[ωB97M-V//ωB97X-D3(BJ)] protolytic elimination of HCl from RhCl₃ + H₂O₂ to form Rh(OOH)Cl₂ in the gas phase: κ_Eckart (highest TS, 100 °C) = 1, κ_Eckart (highest TS, 200 °C) = 1, κ_Eckart (highest TS, 300 °C) = 1, κ_Eckart (highest TS, 400 °C) = 1
[r2SCAN] Si [Fd-3m, No. 227], interstitial F at the Frank partial of vacancy type, Burgers vector 1/3⟨111⟩, line along ⟨110⟩, fault plane (111), core structure: 5/7 ring, with every atom fourfold, one defect per 15.4 Å of line (remark: this method missed its lab check): binding energy to the dislocation (positive = attractive) at a Fermi level 0.15 eV above the VBM = 1.21 eV, binding energy to the dislocation (positive = attractive) at a Fermi level 0.54 eV above the VBM = 1.28 eV
[PBEsol] bare Rh(111) surface, band of the Rh-O stretch of O bonded to C and Rh (one mode per cell) at the reacting site after the step CoCp(CO)2 → Co(C5H5)(CO)* + CO*, 1.0 nm² supercell (remark: such values missed their lab check in r2SCAN+rVV10; the product may have lower forms): harmonic vibrational frequency = 322 cm⁻¹
[r²SCAN on HSE06 geometries] monoclinic HfO₂, defect pair of a W atom occupying a Hf lattice site and a Sc atom occupying a Hf lattice site, charge 0, spin 1/2, about C1 symmetry, nucleus: Hf with 7 O at 2.04 to 2.23 Å, 3.42 Å from the atom with the most spin: N↑ − N↓ in the atom's Voronoi cell = 0.006 electrons
[a mean-field microkinetic model on r²SCAN+rVV10//rev-vdW-DF2 (worse than guessing on published processes)] three-pulse thermal ALD process for CoSi₂ with CoCl₂ first, SiH₄ second and H₂ third on Co- and Si-co-terminated CoSi₂(110), doses: 10 Pa for 2 s then 100 Pa for 10 s then 100 Pa for 10 s, with 5 s purges (remark: this model missed its lab check; growth may be false or begin too cold, as the functionals may put it too far downhill; growth from the precursor alone may be false; a dose's limit may be the assumed depth at some temperatures): T_low of the atomic layer deposition window, scanned from 50 to 400 °C = 50 °C, T_max of the ALD window (temperature scan from 50 to 400 °C) = 225 °C
[rev-vdW-DF2] SiH₃SiH₂SiH₂ on Si-terminated Mo₃Si(110) with 17.0 O atoms per nm² preadsorbed, 1.35 nm² surface supercell (remark: the surface itself rearranges; the layer has a lower arrangement that the search missed; the search may have missed a lower arrangement of the layer; may include a further rebuilding of the surface): net Bader charge of the adsorbate = 0.57 e, change in work function due to adsorption = 0.08 eV, maximum harmonic vibrational wavenumber of the adsorbate = 2187 cm⁻¹
[rev-vdW-DF2] bare β-Ga2O3(010), ordered monolayer of the amine C10H6F17N (R-NH2 → RNH2*, R = 1H,1H,2H,2H-perfluorodecyl), 1.46 molecules per nm², 1 per cell: number of gauche torsions along the tails, Ng = 0 per cell, mean number of surface anchoring bonds = 1 per molecule, N_ads–Ga_surf bond distance = 2.02 Å
[HSE06] 4H-SiC [P63mc], vanadium (V, which isn't a vacancy) on Si's site next to a vacancy of C, 4H polytype, charge +2, spin 1/2, on the hexagonal site of C and the quasi-cubic site of Si, about Cs symmetry, nucleus: Si with 4 C at 1.87 to 1.89 Å, 3.11 Å from the atom with the most spin, mean of 2 alike (remark: the isotropic part lacks core polarization): isotropic hyperfine interaction with the ²⁹Si nucleus = -19.0 MHz, ²⁹Si anisotropic hyperfine parameter b (with A∥ = a + 2b) = -1.36 MHz
[HSE06 on r²SCAN geometries] amorphous In-Zn-O with In:Zn = 1:5, Zn atom (bonded to 4 O at 1.94 to 2.08 Å), pristine, quenched model 3 (remark: such values missed their lab check; a learned potential made the glass): ⁶⁷Zn quadrupole coupling constant (C_Q) = 23.7 MHz
[HSE06 on r²SCAN geometries] amorphous In2O3, O atom (bonded to 4 In; 2.44 Å from the defect) at interstitial H (charge -1; as H on metal; nearest metals In at 2.1 Å, In at 2.2 Å, In at 2.4 Å, In at 2.5 Å and In at 3.2 Å) (remark: such values missed their lab check; a learned potential made the glass; usually not the lowest form at this charge; includes a lasting rearrangement of the glass): ¹⁷O quadrupolar coupling constant C_Q = 1.94 MHz
[rev-vdW-DF2] clean rutile TiO₂ (110) surface, ordered monolayer of the carboxylic acid C12H24O2 (R-COOH → RCOO* + H*, R = undecyl, H* on a surface anion), grafting density 3.49 molecules/nm², 2 per simulation cell (remark: not checked against measurements; sensitive to the slab's thickness): reaction energy per molecule relative to the uncoated surface and gas-phase molecules (negative = favorable) = -2.42 eV, reaction energy per unit area relative to the uncoated surface and gas-phase molecules (negative = favorable) = -8.4 eV/nm²
[PBE0-D3(BJ)/SMD//B3LYP-D4] the aqueous cleavage of the Si-Si bond of SiH(OSiH3)(SiH3)-SiH3 (a cluster model of silicon's native oxide) by F⁻ with NH4⁺, 3 further explicit waters, etchant at 1 mol/L, its parts already together, associative path (remark: this method missed its lab check): ΔG of the reactant complex vs. separated reactants (25 °C) = 20.8 kJ mol⁻¹, Gibbs free energy at 25 °C of adduct intermediate Int1 referenced to the infinitely separated reactants = 33.5 kJ mol⁻¹, free energy of intermediate 2, with the bond cleaved and a new group on the centre, relative to the isolated reactants at 25 °C = 67.4 kJ mol⁻¹, Gibbs free energy of TS3 (2 H transfers) relative to the separated reactants at 25 °C = 77.5 kJ mol⁻¹, Gibbs free energy of the product complex relative to the separated reactants at 25 °C = -48.7 kJ mol⁻¹
[r²SCAN+rVV10] Ir(111), with a quarter layer of O in fcc hollows (2×2), surface Ir atom (bonded to 9 Ir, and to Cl of the adsorbate; 1.3 Å below the adsorbate-free surface's top heavy atom; one of 3 alike) beside reacted MoOCl4 (split into Cl3MoO (on Ir and O) and Cl (on Ir)), coverage 0.98 per nm² (remark: other products may be lower): shortest Ir–Ir bond length = 2.63 Å, Ir-Ir bond length (max) = 2.77 Å, Ir–Cl(ads) bond length = 2.45 Å
[r²SCAN+rVV10//rev-vdW-DF2] RhCl(CO) adsorbed on a MnP-type RhSi(011) slab (axes b < a < c), Si-terminated and precovered with 3.8 Cl per nm², 1.58 nm² surface supercell (remark: the same calculation in rev-vdW-DF2 missed its lab check on clean surfaces): formation energy referenced to solid Rh and gas-phase CH₄, H₂O, HCl and H₂ = 0.41 eV
[HSE06 on r²SCAN geometries] amorphous In-Zn-O with In:Zn = 1:2, O atom (bonded to 2 In and 2 Zn; 2.51 Å from the defect) at interstitial H (charge +1; as a hydroxyl; nearest metals Zn at 2.3 Å, Zn at 2.5 Å, In at 2.7 Å, In at 2.7 Å and In at 2.7 Å) (remark: such values missed their lab check; a learned potential made the glass): ¹⁷O quadrupolar coupling constant C_Q = -2.65 MHz
[LDA] polar o-Hf₀.₅Zr₀.₅O₂ with 6.25% of the cations replaced by Tm and 1.56% of the O sites left vacant as compensation, unstressed, one Hf₁₅Zr₁₅Tm₂O₆₃ special quasi-random structure, single-domain, long axis labelled 1, positive 3 along the polarization relative to the fluorite parent phase (remark: not checked against measurements): piezoelectric tensor component d33 = -2.9 pm/V, piezoelectric tensor component d31 = -0.1 pm/V, piezoelectric tensor component d32 = -2.6 pm/V, piezoelectric tensor component d15 = -1.2 pm/V, piezoelectric tensor component d24 = 8.5 pm/V, piezoelectric strain coefficient d33,f of a laterally clamped film, along c = -3.89 pm/V
[r²SCAN molecular dynamics] α-quartz SiO₂(0001) with 9.7 geminal silanols per nm² plus 5.6 HF per nm², one impact of a neutral 50 eV Ar atom, normal incidence, aimed 0.1 Å from the highest Si atom, on a line passing 0.63 Å from O 3.1 Å above the top and 0.63 Å from H 2.6 Å above the top, slab at 0 K, depth measured below the host's highest atom, negative above it (remark: one trajectory, not a mean): projectile depth after 25.7 fs = -3.20 Å, projectile depth after 33.1 fs = -2.65 Å, projectile depth after 48.7 fs = -1.63 Å, projectile depth after 99 fs = -0.74 Å, projectile depth after 202.9 fs = -1.73 Å, projectile depth after 243.6 fs = -2.81 Å
[HSE06] rutile SnO₂, Y atom occupying a Sn lattice site, charge +1, spin 1, about C2v symmetry, nucleus: Y with 6 O at 2.12 to 2.40 Å, part of the defect, 2.4 Å from the atom with the most spin (remark: the isotropic part lacks core polarization): isotropic HFCC of ⁸⁹Y = 4.38 MHz, ⁸⁹Y dipolar hyperfine coupling constant T (A∥ = A_iso + 2T) = -0.02 MHz
[TASK on r²SCAN+rVV10 geometries] P3̅m1 HfS₂ with V at 6.2×10²⁰ cm⁻³ on 4.17% of Hf sites, bulk layered compound, periodic impurities in the neutral charge state, lattice vectors from r2SCAN+rVV10 before doping, SOC off (remark: not checked against measurements): theoretical centre of the lowest majority-spin V d defect level in the gap relative to the valence-band edge = 0.23 eV, theoretical bottom of the lowest majority-spin V d level in the gap (above the valence band edge) = 0.17 eV, theoretical top of the lowest in-gap V d level in the majority-spin channel, above the VBM = 0.29 eV, lowest majority-spin V-d gap level occupancy = 50 %, share on V of the lowest majority-spin V d level in the gap = 73 %
[HSE06-D3(BJ)//r²SCAN+rVV10] (001) facet of CuCl₂, reaction Cu* + 2 Cl* + CH3SH(g) → Cu vacancy + CuCl(SCH3)(g) + HCl(g) at a top Cu atom (originally bonded to 4 Cl), surface unit cell of 1.67 nm² (remark: r2SCAN+rVV10 missed its lab check on which materials etch; a lower magnetic state may exist; its electronic state is in doubt): overall ΔE per removed atom = 3.55 eV
[r2SCAN] amorphous In-Ga-Zn oxide (In:Ga:Zn = 1:2:1), Ga atom (with a share of the trapped electrons; neighbours O at 1.91, 1.92 and 1.95 Å; nearest metal In at 2.67 Å; 1.71 Å from the defect) at an O vacancy with one H 3.5 Å away (charge -1; as H on metal; the missing O was bonded to 1 In and 2 Ga; the metals nearest to the vacant site are In at 1.5 Å, Ga at 1.7 Å, In at 2.6 Å, Ga at 2.9 Å and Ga at 3.2 Å) (remark: not checked against measurements; a learned potential made the glass; metals trap two of the electrons, and in HSE06 such forms are almost never as stable as charge +1; without the cell's charged background, about 0.2 eV higher per unit of positive charge; with the core hole its sign may differ): Ga 1s binding energy shift in the initial-state approximation, relative to the Ga mean in the pristine film = -0.14 eV, Ga 1s binding energy shift in the initial-state approximation, relative to the same atom without the defect = -0.19 eV
[r²SCAN+rVV10] a bilayer of GaSe-type Ga2SeTe (Se-Ga-Ga-Te from the bottom) in AbbA CbbC stacking, sites lettered from the bottom, anions in capitals: vertical separation between the closest atomic planes of neighboring layers = 3.401 Å, interlayer shear mode of rigid layers = 12.5 cm⁻¹, layer-breathing mode (LBM) frequency for rigid layers = 21.6 cm⁻¹
[r2SCAN] wurtzite AlN, defect pair of a Ca atom occupying an Al lattice site and a Ca atom occupying an Al lattice site, lowest-energy structure taken separately for each charge (remark: not checked against measurements): relaxation volume for q = -1, EF at the VBM = 24.5 Å³, relaxation volume for q = -1, EF at the CBM = 17.8 Å³, change in formation energy per unit tensile biaxial strain in the (001) plane for charge state -1 with the Fermi level at the valence band maximum = -707 meV/%, dE_f/dε for uniaxial stress ∥ [100] (ε > 0 in tension, q = -1, EF = E_VBM, min. over orientations) = -261 meV/%, formation energy change per unit tensile strain under [100] uniaxial stress, highest value over orientations, q = -1, EF at the valence band maximum = -248 meV/%
[PBEsol ΔSCF on HSE06 geometries] amorphous Al₂O₃ on (-201) β-Ga₂O₃, O atom (bonded to 3 Al at 1.76 to 1.84 Å; 2.2 Å from the defect's centre; 2.8 Å into the amorphous Al2O3 from the interface) at an O vacancy (charge +2; 4.4 Å into the amorphous Al2O3 from the interface) in a stack (remark: atoms' shifts narrowly missed their lab check; one small model of the interface; the glass has partly ordered; includes this model's interface dipole): EB shift of O 1s referenced to the mean line in β-Ga₂O₃ without the defect = 2.48 eV, initial-state part of the O 1s shift (relative to the mean line inside the β-Ga2O3 without the defect) = 1.45 eV, final-state (screening) part of the O 1s shift (relative to the mean line inside the β-Ga2O3 without the defect) = 1.03 eV